First-principles data

rev-vdW-DF2 predicts that gaseous Li(C12H25Si2)(tmeda) (C12H25Si2 has SMILES C[Si](C)(C)C1=C[C-]([Si](C)(C)C)CCC1) (from the crystal with space group Pna21, 4 formula units per primitive cell, an ordered model of a disordered crystal) has a dipole moment of 7.29 D, a mean Li-C bond length of 2.221 Å and a mean Li-N bond length of 2.142 Å.

rev-vdW-DF2 predicts that gaseous CuC4F3H2N2, the monomer of Cu3(C4H2F3N2)3 (C4H2F3N2 has SMILES FC(F)(F)c1cc[n-]n1) (from the crystal with space group P21/c, 8 formula units per primitive cell) has a dipole moment of 7.56 D.

rev-vdW-DF2 predicts that gaseous Fe(C8H18N3)2(tmeda) (C8H18N3 has SMILES CC(C)(C)N=N[N-]C(C)(C)C) (from the crystal with space group C2/c, 2 formula units per primitive cell) has a dipole moment of 4.37 D and a mean Fe-N bond length of 2.313 Å.

ωB97X-D3(BJ) gives gaseous Sc(CH3)CpCl a dipole moment of 3.03 D.

ωB97X-D3(BJ) predicts that gaseous PtH(CH3)3(CO) (remark: a species has a lower, rearranged form) has a dipole moment of 1.92 D.

rev-vdW-DF2 predicts that gaseous Zr(C15H28N3)2(NMe2)2 (C15H28N3 has SMILES CN(C)C(=NC1CCCCC1)[N-]C1CCCCC1) (from the crystal with space group P21/c, 4 formula units per primitive cell) has a dipole moment of 3.71 D and a mean Zr-N bond length of 2.241 Å.

ωB97M-V without VV10//ωB97X-D3(BJ) predicts that gaseous Cu(acac)(py) (name: (acetylacetonato)(pyridine)copper) has a dipole moment of 5.21 D.

ωB97X-D3(BJ) gives gaseous Nb(NH2)2Cl3 a dipole moment of 3.88 D.

ωB97X-D3(BJ) predicts that gaseous MoCpI(CO)3 has a dipole moment of 5.27 D.

rev-vdW-DF2 predicts that gaseous Zr(C11H23N2)(C5Me5)Cl2 (C11H23N2 has SMILES CCN=C([N-]C(C)(C)C)C(C)(C)C) (from the crystal with space group P21/c, 8 formula units per primitive cell, an ordered model of a disordered crystal) has a dipole moment of 4.73 D, a mean Zr-Cl bond length of 2.428 Å, a mean Zr-N bond length of 2.256 Å and a mean Zr-C bond length of 2.557 Å.

ωB97M-V without VV10//ωB97X-D3(BJ) gives gaseous La(NMe2)2(OH) (name: bis(dimethylamido)(hydroxo)lanthanum) a dipole moment of 0.25 D.

ωB97X-D3(BJ) gives gaseous NbH(SiH2Cl)Cp2Cl a dipole moment of 5.94 D.

ωB97X-D3(BJ) predicts that gaseous GaFI2 has a dipole moment of 1.55 D.

ωB97X-D3(BJ) predicts that gaseous Si(N(CH3)2)3(OCH3) has a dipole moment of 1.09 D.

ωB97M-V without VV10//ωB97X-D3(BJ) gives gaseous Sn(dmae)2 (name: bis(2-dimethylaminoethoxo)tin) a dipole moment of 0.01 D.

ωB97X-D3(BJ) predicts that gaseous SiHClFSiF3 has a dipole moment of 1.42 D.

ωB97X-D3(BJ) predicts that gaseous WH(CH3CH(CH3)O)Cp2 has a dipole moment of 2.42 D.

ωB97X-D3(BJ) predicts that gaseous BBr2SiHCl2 has a dipole moment of 1.15 D.

ωB97X-D3(BJ) predicts that gaseous Ir(CH3O)2F4 has a dipole moment of 2.69 D.

ωB97X-D3(BJ) gives gaseous RuH(acac)2I(CO) (acac: acetylacetonate) (remark: a species has a lower, rearranged form) a dipole moment of 5.39 D.

ωB97X-D3(BJ) gives gaseous Ru(OH)Cl(CO)3 a dipole moment of 3.77 D.